Computed values

gaseous NiCl2(OH2)⁺, doublet, cation of: aquadichloronickel
functional: ωB97X-D3(BJ)
ZPVE: 0.742 eV
minimum harmonic frequency ω_min: 34 cm-1
highest harmonic frequency ω_max: 3852 cm-1

gaseous Ge2H6, name: digermane
functional: ωB97X-D3(BJ)
ZPVE: 1.279 eV
minimum harmonic frequency ω_min: 111 cm-1
highest harmonic frequency ω_max: 2186 cm-1

gaseous SnHMe⁻, doublet, anion of: hydrido(methyl)tin
functional: ωB97X-D3(BJ)
ZPVE: 1.074 eV
minimum harmonic frequency ω_min: 152 cm-1
highest harmonic frequency ω_max: 3104 cm-1

gaseous AlH⁺, doublet, cation of: aluminium monohydride
functional: ωB97X-D3(BJ)
ZPVE: 0.107 eV
vibrational wavenumber in the harmonic approximation: 1723 cm-1

gaseous AlMe2(SH), name: dimethyl(sulfanyl)aluminium
functional: ωB97X-D3(BJ)
ZPVE: 2.209 eV

gaseous SnH3Cl, name: chlorotrihydridotin
functional: ωB97X-D3(BJ)
ZPVE: 0.596 eV
minimum harmonic frequency ω_min: 385 cm-1
highest harmonic frequency ω_max: 2020 cm-1

gaseous TeCl(NH2)⁻, doublet, anion of: amidochlorotellurium
functional: ωB97X-D3(BJ)
ZPVE: 0.688 eV
minimum harmonic frequency ω_min: 60 cm-1
highest harmonic frequency ω_max: 3645 cm-1

gaseous Si(CF3)4⁻, doublet, anion of: tetrakis(trifluoromethyl)silane
functional: ωB97X-D3(BJ)
ZPVE: 1.531 eV